- monoclinic ZrTiO₄ (010) surface (#11), d_slab = 5.8 Å: PBE+U (remark: doubtful: it includes the strain energy of another functional's geometry) surface energy σ 0.38 J/m2
- orthorhombic Ni₂InSb (#31): DFT-PBEsol volume per atom 16.0 A^3/atom